First-principles data

Strontium substituting for hafnium in baddeleyite-type hafnia (total spin moment of 0 μB in the 0 charge state and 1 μB in the -1 charge state, with a metastable structure in the 0 charge state) was studied in DFT (r2SCAN) (remark: one charge is never the lowest (negative U); the carrier changes its orbital on the way; the host also self-traps holes; from an extrapolated curve; such barriers missed their lab check, and real ones can be far lower), where its classical barrier for hole capture at charge state -1 (configuration-coordinate diagram) equals 0.85 eV and its Marcus barrier for hole capture in charge state -1 equals 0.96 eV.
A native oxygen interstitial neighboring a hydrogen interstitial defect in IGZO (InGaZnO$_4$) (P2/m) (no cation disorder, net spin moment 1 μB in charge state +2 and 0 μB in charge state +1, charge state +1 being a metastable configuration) was studied in hybrid DFT (HSE06) (remark: the pair isn't bound at some charges; one vibration describes it poorly; such barriers missed their lab check, and real ones can be far lower), where its classical e⁻ capture barrier (CCD curve crossing, q$_{initial}$ = +2) equals 0.39 eV and its classical barrier for hole capture at charge state +1 (configuration-coordinate diagram) equals 0.28 eV.
Vanadium substituting for silicon in beta-silicon nitride (overall spin moment 0 μB when the defect charge is +1, 1 μB when it is 0) was studied in DD-r2SCAN (remark: such barriers missed their lab check, and real ones can be far lower), where its classical barrier for hole capture at charge state 0 (configuration-coordinate diagram) equals 0.18 eV and its Marcus barrier for hole capture in charge state 0 equals 0.15 eV.
Within hybrid DFT (HSE06), nickel substituting for silicon in beta-silicon carbide (overall spin moment 1 μB when the defect charge is +1, 2 μB when it is 0) (remark: from an extrapolated curve; such barriers missed their lab check, and real ones can be far lower) is found to have a classical e⁻ capture barrier (CCD curve crossing, q$_{initial}$ = +1) of 1.68 eV and a classical barrier for hole capture at charge state 0 (configuration-coordinate diagram) of 0.07 eV.